First-principles data

Crystal, Symmetry, Theory, Density of electronic states g(E) within roughly 0.2 eV on either side of the Fermi level [states/eV per atom], Mean Fermi velocity ⟨v_F⟩ [10⁵ m/s]
YCuC2, Amm2, SCAN+rVV10, 0.204, 5.602